Task: estimate the the learned potential PET-MAD (at r2SCAN's structures) result for Y<sub>4</sub>Rh<sub>4</sub>Si<sub>7</sub> (#63).
Answer: MLIP formation energy -1.036 eV per atom, energy in excess of the mixture or the other attempt from a machine-learned interatomic potential 41 meV per atom and MLIP pressure at the DFT cell -0.2 GPa

Task: estimate the the learned potential PET-OMATPES (at r2SCAN's structures) result for YMnFe (#74).
Answer: MLIP formation energy 0.049 eV per atom, energy in excess of the mixture or the other attempt from a machine-learned interatomic potential 85 meV per atom and MLIP pressure at the DFT cell -0.4 GPa